First-principles data

- TaNb<sub>8</sub>, thin (100)-oriented layer, about 10 Å thick, with V for the outermost Nb: PBEsol WF 3.64 eV
- orthorhombic RuRh<sub>2</sub>NiAl<sub>4</sub> [Amm2, No. 38], point defect Ni<sub>Rh</sub>[0] (site 1 of 2), 32-atom cell: PBEsol density of states within about 0.4 eV of the Fermi energy 0.360 states/eV per atom
- tetragonal Ir<sub>4</sub>Ni<sub>5</sub> [I4/mmm, No. 139], (110) surface plane, 11.0 Å film: LDA WF 5.03 eV
- monoclinic Ga<sub>6</sub>PAs<sub>4</sub>Sb [Pm, No. 6], point defect V<sub>Ga</sub>[0] (next to 2 As, 1 P and 1 Sb), 24-atom cell: r2SCAN average outward movement of the atoms coordinating the defect site -0.209 Å, maximum atomic displacement in the host lattice 0.551 Å
- Nb2RhAl3 [P63/mmc]: r2SCAN+SOC density of states within about 0.4 eV of the Fermi energy 0.565 states/eV per atom
- VPdS2 [P-6m2], neutral V vacancy, 36-atom cell: r2SCAN average outward movement of the atoms coordinating the defect site 0.017 Å, maximum atomic displacement in the host lattice 0.287 Å
- HgC4N2H4Br2 [C2/m], neutral N vacancy, 26-atom cell, from the pure elements: rVV10 ΔE<sub>f</sub> 1.43 eV
- trigonal W<sub>2</sub>TiSi<sub>2</sub>C<sub>5</sub> [P3m1, No. 156], point defect Sb<sub>Si</sub> (site 2 of 2), 1 in 8: TM density of states within about 0.4 eV of the Fermi energy 0.381 states/eV per atom
- Sc3CoAl3Sn2 [P-62m], (10-10) surface, 12.0 Å film: vdW-DF3-opt1 density of states within about 0.2 eV of the Fermi energy 0.570 states/eV per atom
- monoclinic ordered AlP<sub>0.25</sub>As<sub>0.25</sub>Sb<sub>0.5</sub> [Cm, No. 8], (010) surface plane, 8.3 Å film: PBEsol conduction band minimum below the vacuum level 4.33 eV
- trigonal ordered In<sub>0.5</sub>Ga<sub>1.5</sub>NAs [P3m1, No. 156], (11-20) surface plane, 7.2 Å film: HSE03 calculated bandgap 1.04 eV
- tetragonal Zr<sub>3</sub>Pd<sub>12</sub>In [P4/mmm, No. 123], point defect V<sub>Zr</sub>[0] (site 1 of 2), 32-atom cell, from the pure elements: PET-MAD-S 1.6 (machine-learned potential) ΔE<sub>f</sub> 3.60 eV